Computed values

PBEsol (partly with r²SCAN force constants) + T-matrix and Boltzmann transport gives interstitial O in zinc-blende GaP in F-43m (charge -2, no free-carrier scattering, 1e20 defects/cm³) (remark: the same calculation in r2SCAN missed its lab check on dopants that give free carriers; the defect's scattering is probably a little low) a reduction of the lattice thermal conductivity at 300 K of 61 % and an added thermal resistivity at 300 K of 16 m K/kW.
PBEsol (partly with r²SCAN force constants) + T-matrix and Boltzmann transport gives V on C's site in C in Fd-3m (charge +1, V relaxed off the site, no free-carrier scattering, 1e20 defects/cm³) (remark: the same calculation in r2SCAN missed its lab check on dopants that give free carriers; from a small supercell, whose images affect the defect strongly) a reduction of the lattice thermal conductivity at 300 K of 75 % and an added thermal resistivity at 300 K of 1.3 m K/kW.
HSE06 (partly with r²SCAN force constants) + T-matrix and Boltzmann transport gives substitutional C on the Ga site (CGa) in corundum-type gallium oxide (off-centre C configuration, q = +1, n_def = 1 × 10^20 cm^-3, phonon–electron scattering omitted, directional avg.) (remark: the same calculation in r2SCAN missed its lab check on dopants that give free carriers; the defect's scattering is probably a little low) a reduction of the lattice thermal conductivity at 300 K of 19 % and an added thermal resistivity at 300 K of 16 m K/kW.
r²SCAN + T-matrix and Boltzmann transport predicts that substitutional Ge on the As site (GeAs) in InAs (indium arsenide) (defects of charge -1 at 1 × 10²⁰ cm⁻³, no scattering by free electrons or holes) (remark: this method missed its lab check on dopants that give free carriers; the defect's scattering is probably a little low; the change in the bonds probably reaches beyond the atoms calculated; the host's gap nearly or wholly closes in this functional) has a reduction of the lattice thermal conductivity at 300 K of 11 % and an added thermal resistivity at 300 K of 5.0 m K/kW.
r²SCAN + T-matrix and Boltzmann transport predicts that substitutional C on the O site (CO) in ZnO (zinc oxide) (neutral defect with 2 unpaired electrons, concentration 1 × 10²⁰ cm⁻³, directionally averaged) (remark: this method missed its lab check; leaves out scattering by the defect's spin or reorientation; the change in the bonds probably reaches beyond the atoms calculated) has a reduction of the lattice thermal conductivity at 300 K of 25 % and an added thermal resistivity at 300 K of 7.0 m K/kW.
HSE06 (partly with r²SCAN force constants) + T-matrix and Boltzmann transport predicts that substitutional Fe on the Ge site (FeGe) in zinc-blende GeSi (ordered approximant, 1×10²⁶ neutral defects/m³) (remark: the same calculation in r2SCAN missed its lab check; from a small supercell, whose images affect the defect strongly; the real, disordered material conducts heat much less well) has a reduction of the lattice thermal conductivity at 300 K of 38 % and an added thermal resistivity at 300 K of 4.6 m K/kW.
r²SCAN + T-matrix and Boltzmann transport gives substitutional Ge on the As site (GeAs) in AlAs (aluminum arsenide) (defects of charge -1 at 1 × 10²⁰ cm⁻³, no scattering by free electrons or holes) (remark: this method missed its lab check on dopants that give free carriers; the defect's scattering is probably a little low; the change in the bonds probably reaches beyond the atoms calculated) a reduction of the lattice thermal conductivity at 300 K of 17 % and an added thermal resistivity at 300 K of 2.1 m K/kW.
HSE06 (partly with r²SCAN force constants) + T-matrix and Boltzmann transport gives the Cr interstitial (Cr_i) in zinc-blende boron arsenide (charge state 0, 1×10²⁰ defects per cm³) (remark: the same calculation in r2SCAN missed its lab check; from a small supercell, whose images affect the defect strongly) a reduction of the lattice thermal conductivity at 300 K of 92 % and an added thermal resistivity at 300 K of 7.4 m K/kW.
r²SCAN + T-matrix and Boltzmann transport predicts that substitutional Zr on the Al site (ZrAl) in zinc-blende aluminum phosphide (defects of charge +1 at 1 × 10²⁰ cm⁻³, no scattering by free electrons or holes) (remark: this method missed its lab check on dopants that give free carriers; the defect's scattering is probably a little low) has a reduction of the lattice thermal conductivity at 300 K of 59 % and an added thermal resistivity at 300 K of 14 m K/kW.
PBEsol (partly with r²SCAN force constants) + T-matrix and Boltzmann transport gives the O interstitial (O_i) in GaN (gallium nitride) (defect charge q = 0, n_def = 1 × 10^20 cm^-3, orientation-averaged) (remark: the same calculation in r2SCAN missed its lab check; rough, as an atom is too loosely held to be harmonic) a reduction of the lattice thermal conductivity at 300 K of 58 % and an added thermal resistivity at 300 K of 6.2 m K/kW.
HSE06 (partly with r²SCAN force constants) + T-matrix and Boltzmann transport predicts that Ge on Al's site in α-Al2O3 in R-3c (charge -3, Ge relaxed off the site, no free-carrier scattering, 1e20 defects/cm³, averaged over directions) (remark: the same calculation in r2SCAN missed its lab check on dopants that give free carriers; the defect's scattering is probably a little low; may not be converged in the phonon mesh) has a reduction of the lattice thermal conductivity at 300 K of 42 % and an added thermal resistivity at 300 K of 19 m K/kW.
r²SCAN + T-matrix and Boltzmann transport gives substitutional Re on the Al site (ReAl) in AlN (aluminum nitride) (defect charge q = 0, n_def = 1 × 10^20 cm^-3, orientation-averaged) (remark: this method missed its lab check) a reduction of the lattice thermal conductivity at 300 K of 71 % and an added thermal resistivity at 300 K of 7.1 m K/kW.
HSE06 (partly with r²SCAN force constants) + T-matrix and Boltzmann transport gives As on Zn's site in ZnInGaO4 in R3m (ordered model, charge +1, no free-carrier scattering, 1e20 defects/cm³, averaged over directions) (remark: the same calculation in r2SCAN missed its lab check on dopants that give free carriers; the defect's scattering is probably a little low; the real, disordered material conducts heat much less well; probably a little high, from the phonon mesh) a reduction of the lattice thermal conductivity at 300 K of 34 % and an added thermal resistivity at 300 K of 21 m K/kW.
HSE06 (partly with r²SCAN force constants) + T-matrix and Boltzmann transport predicts that substitutional Au on the In site (AuIn) in c-indium oxide (In(S6) site, q = +2, without phonon-carrier scattering, n_def = 1e20 cm⁻³) (remark: the same calculation in r2SCAN missed its lab check on dopants that give free carriers; the defect's scattering is probably a little low) has a reduction of the lattice thermal conductivity at 300 K of 8.5 % and an added thermal resistivity at 300 K of 7.3 m K/kW.
r²SCAN + T-matrix and Boltzmann transport gives substitutional Er on the Si site (ErSi) in 4H-silicon carbide (1×10²⁰ cm⁻³ defects of charge -1 on quasi-cubic Si sites of the 4H lattice, mean over crystal directions, ignoring scattering by free carriers) (remark: this method missed its lab check on dopants that give free carriers; the defect's scattering is probably a little low) a reduction of the lattice thermal conductivity at 300 K of 69 % and an added thermal resistivity at 300 K of 5.2 m K/kW.
HSE06 (partly with r²SCAN force constants) + T-matrix and Boltzmann transport predicts that substitutional Na on the Mg site (NaMg) in MgO (magnesium oxide) (defects of charge -1 at 1 × 10²⁰ cm⁻³, no scattering by free electrons or holes) (remark: the same calculation in r2SCAN missed its lab check on dopants that give free carriers; the defect's scattering is probably a little low) has a reduction of the lattice thermal conductivity at 300 K of 6.9 % and an added thermal resistivity at 300 K of 1.3 m K/kW.
PBEsol (partly with r²SCAN force constants) + T-matrix and Boltzmann transport predicts that substitutional Mn on the Si site (MnSi) in β-silicon nitride in #176 (isotropic average, defect density 1e20 cm-3, -2 charge state, 5 unpaired spins, electron-phonon scattering not included) (remark: the same calculation in r2SCAN missed its lab check on dopants that give free carriers; the defect's scattering is probably a little low; leaves out scattering by the defect's spin or reorientation; may not be converged in the phonon mesh; this method makes the pure crystal's conductivity far too high; a defect's relative effect may be much too large) has a reduction of the lattice thermal conductivity at 300 K of 62 %.
PBEsol (partly with r²SCAN force constants) + T-matrix and Boltzmann transport predicts that the O interstitial (O_i) in cubic BN (boron nitride) in #216 (defects of charge -2 at 1 × 10²⁰ cm⁻³, no scattering by free electrons or holes) (remark: the same calculation in r2SCAN missed its lab check on dopants that give free carriers; the defect's scattering is probably a little low) has a reduction of the lattice thermal conductivity at 300 K of 64 % and an added thermal resistivity at 300 K of 2.1 m K/kW.
PBEsol (partly with r²SCAN force constants) + T-matrix and Boltzmann transport gives interstitial Mo in diamond cubic Si in Fd-3m (neutral, 1e20 defects/cm³) (remark: the same calculation in r2SCAN missed its lab check; from a small supercell, whose images affect the defect strongly) a reduction of the lattice thermal conductivity at 300 K of 55 % and an added thermal resistivity at 300 K of 9.3 m K/kW.
HSE06 (partly with r²SCAN force constants) + T-matrix and Boltzmann transport gives H at a substitutional site (HGe) in Ge (germanium) (q = -3, H relaxed into a vacancy–H_i-like complex, phonon–electron scattering omitted, n_def = 1 × 10^20 cm^-3) (remark: the same calculation in r2SCAN missed its lab check on dopants that give free carriers; rough, as its electronic state depends on the k-points; rough, as an atom is too loosely held to be harmonic) a reduction of the lattice thermal conductivity at 300 K of 61 % and an added thermal resistivity at 300 K of 24 m K/kW.
r²SCAN + T-matrix and Boltzmann transport predicts that substitutional In on the Zr site (InZr) in monoclinic zirconia in #14 (charge state -1, free-carrier scattering neglected, defect concentration 1 × 10²⁰ cm⁻³, directionally averaged) (remark: this method missed its lab check on dopants that give free carriers; the defect's scattering is probably a little low; the host's anharmonic force constants fit less well than usual) has a reduction of the lattice thermal conductivity at 300 K of 6.1 % and an added thermal resistivity at 300 K of 6.0 m K/kW.
PBEsol (partly with r²SCAN force constants) + T-matrix and Boltzmann transport gives the O interstitial (O_i) in InP (indium phosphide) (charge state 0, 1×10²⁰ defects per cm³) (remark: the same calculation in r2SCAN missed its lab check; rough, as an atom is too loosely held to be harmonic) a reduction of the lattice thermal conductivity at 300 K of 60 % and an added thermal resistivity at 300 K of 30 m K/kW.
r²SCAN + T-matrix and Boltzmann transport predicts that substitutional Nb on the Sn site (NbSn) in tetragonal rutile tin dioxide (charge state +1, free-carrier scattering neglected, defect concentration 1 × 10²⁰ cm⁻³, directionally averaged) (remark: this method missed its lab check on dopants that give free carriers; the defect's scattering is probably a little low; the change in the bonds probably reaches beyond the atoms calculated) has a reduction of the lattice thermal conductivity at 300 K of 13 % and an added thermal resistivity at 300 K of 3.1 m K/kW.
r²SCAN + T-matrix and Boltzmann transport gives substitutional Zn on the Al site (ZnAl) in AlSb (aluminum antimonide) (defects of charge -1 at 1 × 10²⁰ cm⁻³, no scattering by free electrons or holes) (remark: this method missed its lab check on dopants that give free carriers; the defect's scattering is probably a little low) a reduction of the lattice thermal conductivity at 300 K of 37 % and an added thermal resistivity at 300 K of 9.2 m K/kW.